Calculated properties

compound & symmetry & system & functional & mean outward shift of the defect site's first shell of neighbours [Å] & largest shift of a host atom [Å] \\
\hline
orthorhombic Ti$_5$Pt$_5$Ge$_3$Si$_2$ & Imm2 & neutral vacant platinum site ($\mathrm{Va_{Pt}}$) (site 2 of 3), 30 atoms per supercell & r2SCAN meta-GGA & -0.140 & 0.310 \\
hexagonal SrCaNI & P$\bar{6}$m2 & neutral vacant iodine site ($\mathrm{Va_{I}}$) (next to 6 Sr), 32 atoms per supercell & r2SCAN meta-GGA & -0.033 & 0.033 \\